According to hybrid DFT (HSE06), a Li_Sr center in tetragonal SrBiS₂F [P4/nmm] (remark: further charges may be stable; By its imaginary polar vibration the perfect crystal would distort at 0 K, and these numbers are for the undistorted form) has a (-/0) thermodynamic transition level above the valence band edge of 0.00 eV and a (-/0) thermodynamic transition level below the conduction band edge of 1.22 eV.

According to r²SCAN+rVV10 with HSE06 band edges, a V_S center in triclinic Tl₂SiS₃ [P1̄] (2i, frac. coords. 0.13 0.51 0.23, growth conditions minimizing the defect's E_form) (remark: further charges may be stable) has an energy of defect formation with the Fermi level at the gap centre of 1.20 eV.

According to DFT (r2SCAN), the (10-11) surface of Na2GeTeO6 [P-31c] (ending in O over Na) has a shift of the outer O atoms toward the vacuum, relative to the slab midplane of 0.39 Å.

At the hybrid DFT (HSE06) level, the (Si_Zr–Ti_Zr) defect complex in m-zirconium dioxide (remark: the host may rearrange around Si_Zr–Ti_Zr(+3); shallow levels aren't counted) shows a maximum stable charge of 3 e.

According to r²SCAN+rVV10, a (100) slab of orthorhombic Cs₂ZnBr₄ (cesium tetrabromozincate) [Pnma] (Cs-terminated, with 2 Br, Br, Zn and Cs beneath) has a surface energy of 0.29 J m-2.

At the r²SCAN+rVV10 with HSE06 band edges level, a N_O center in triclinic Sn₂(SO₄)₃ [P1̄] (2i Wyckoff site with reduced coordinates (0.31, 0.77, 0.03)) shows a ZPL energy for electron capture by the 0 charge state of 3.29 eV, a structural relaxation energy after a defect of charge 0 captures an electron of 1.61 eV, an average vibrational quantum for electron capture by a centre of charge 0 of 74 meV, a classical electron capture barrier for charge state 0 of 0.44 eV, a luminescence peak if a centre of charge 0 captures an electron radiatively of 1.68 eV and a FWHM at room temperature of the luminescence from electron capture by a centre of charge 0 of 0.86 eV.

At the r²SCAN with HSE06 band edges level, a N_O center in tetragonal SrTiO₃ (STO) [P4mm] (Wyckoff site 1b, x = 0.5, y = 0.5, z = 0.02, growth conditions minimizing the defect formation energy) (remark: further charges may be stable; By its imaginary polar vibration the perfect crystal would distort at 0 K, and these numbers are for the undistorted form) shows a formation energy in the +3 charge state with the Fermi level at the valence band maximum of -1.75 eV, a formation energy in the +2 charge state with the Fermi level at the valence band maximum of -0.75 eV, a formation energy in the +1 charge state with the Fermi level at the valence band maximum of 0.88 eV, a formation energy in the 0 charge state with the Fermi level at the valence band maximum of 2.11 eV and a formation energy in the -1 charge state with the Fermi level at the valence band maximum of 3.43 eV.

According to r²SCAN+rVV10, a (100) slab of orthorhombic CsP₇ [Pbcm] (P-terminated, with 2 P beneath, from the bulk band edges) has an electron affinity of 3.35 eV.

According to hybrid DFT (HSE06), a (011) slab of orthorhombic GeB₃ [Imma] (terminated by 2 B, with GeB₃ beneath, from the bulk band edges) has an ionization potential of 6.44 eV.

At the hybrid DFT (HSE06) level, a Sb_Ge center in orthorhombic Mg₂SnGeN₄ [Pmn2₁] shows a (0/+) thermodynamic transition level above the valence band edge of 2.70 eV and a (0/+) thermodynamic transition level below the conduction band edge of 0.03 eV.

At the hybrid DFT (HSE06) level, a Hᵢ center in monoclinic ZrSe₃ (zirconium triselenide) [P2₁/m] (remark: further charges may be stable) shows a (-/+) thermodynamic transition level above the valence band edge of 0.99 eV and a (-/+) thermodynamic transition level below the conduction band edge of 0.05 eV.

According to hybrid DFT (HSE06), interstitial Sb in BiSb3Te6 [R-3m] has a (+/3+) thermodynamic transition level above the valence band edge of 0.48 eV and a (+/3+) thermodynamic transition level below the conduction band edge of 0.05 eV.

According to r²SCAN with HSE06 band edges, Ca on Ge's site in Ca2Ge3O8 [C2/m] (site 4h at 0 0.26 0.5, in the growth that favours it most) (remark: further charges may be stable) has a formation energy in the -1 charge state with the Fermi level at the valence band maximum of 5.93 eV and a formation energy in the -2 charge state with the Fermi level at the valence band maximum of 7.93 eV.

According to DFT (r2SCAN), a dilute O_N center in tetragonal V₈N [P4₂/mnm] (remark: with a chemical potential of -3.48 eV for the replaced atom) has a solution energy relative to the elemental solute of -4.89 eV.

At the r²SCAN with HSE06 band edges level, Ca vacancy in Ca3SeS2 [P-3m1] (site 1a at 0 0 0) shows a number of singly occupied orbitals in the -1 charge state of 1 and a number of singly occupied orbitals in the -2 charge state of 0.00.

At the DFT (r2SCAN) level, a random alloy of Fe0.25Rh0.75Ga3 [P42/mnm] shows a volume per atom of 16.9 Å^3/atom.

At the DFT (r2SCAN) level, the (Cl_O–Na_Cu) defect complex in cuprite copper(I) oxide shows a metastable (0/+) thermodynamic transition level above the valence band edge of 0.06 eV.

According to r²SCAN with HSE06 band edges, an Alᵢ center in orthorhombic Al₂Mo₃O₁₂ (aluminum molybdate) [Pbcn] (remark: further charges may be stable) has a FWHM at room temperature of the luminescence from electron capture by a centre of charge +3 of 0.74 eV.

At the r²SCAN+U level, the (100) surface of Fe2TeO6 [P42/mnm] (ending in 3 O over Fe2Te) shows a shift of the outer O atoms toward the vacuum, relative to the slab midplane of 0.09 Å.

According to r²SCAN with HSE06 band edges, a Li_Mg center in cubic Ba₂MgMoO₆ [Fm3̄m] (optimal growth conditions for forming the defect) has a formation energy in the -1 charge state with the Fermi level at the valence band maximum of 1.62 eV.

At the r²SCAN with HSE06 band edges level, N on S's site in PrHo3S6 [P21/m] (site 2e at 0.39 0.25 0.56) (remark: further charges may be stable) shows a number of singly occupied orbitals in the 0 charge state of 1 and a number of singly occupied orbitals in the -1 charge state of 0.00.

According to DFT (r2SCAN), the (130) surface of CaV4O6 [Cmcm] (ending in half a plane of CaO over O) has an azimuthally averaged tensile surface stress of 2.2 N/m.

According to DFT (r2SCAN), MgAl10O16 [R3m] has a convex hull distance ΔE_hull of 30 meV/atom, an atomisation energy per atom of 6.34 eV/atom and a volumetric mass density of 3.64 g cm⁻³.

According to hybrid DFT (HSE06), PdSO3 [C2/m] has a calculated monolayer energy gap of 2.29 eV.